First-principles data

At the DFT-r2SCAN level, Y2TeS (space group R-3m) shows a longitudinal speed of sound in a polycrystal of 4.846 km/s, a transverse speed of sound in a polycrystal of 2.671 km/s and an elastic Debye temperature of 302.9 K. According to DFT-PBEsol, NaMnAsO4 (space group I-4) (remark: doubtful) has a longitudinal speed of sound in a polycrystal of 4.129 km/s, a transverse speed of sound in a polycrystal of 2.131 km/s, an elastic Debye temperature of 284.1 K and a hole mass (harmonic mean over directions) of 6.344 m_e. At the MACE-MPA-0 (machine-learned potential) level, LaCu3O4 (space group Pm-3n) shows a longitudinal speed of sound in a polycrystal of 5.778 km/s, a transverse speed of sound in a polycrystal of 2.817 km/s and an elastic Debye temperature of 409.0 K. At the PET-OMAD-S (machine-learned potential) level, Y4Ir7Pb6 (space group Im-3m) shows a longitudinal speed of sound in a polycrystal of 3.911 km/s, a transverse speed of sound in a polycrystal of 2.119 km/s and an elastic Debye temperature of 258.8 K.